DFT results

ordered AlSe0.5S0.5, V_{Se}^{0} center in a sheet, 36-atom simulation cell by GGA-PBE (remark: doubtful) -> electron affinity 4.3 eV
ordered Ga0.5Al0.5BN2 (#8), (010) surface plane, slab thickness = 7.1 Å by GGA-PBE -> electron affinity 3.1 eV
ordered ZnS0.6Se0.4 (#160), (11-20) surface plane, slab thickness = 7.7 Å by GGA-PBE -> calculated smallest direct gap 2.463 eV
Lu8Te (P-62m) by GGA-PBE -> density of states within about 0.4 eV of the Fermi level 1.046 states/eV per atom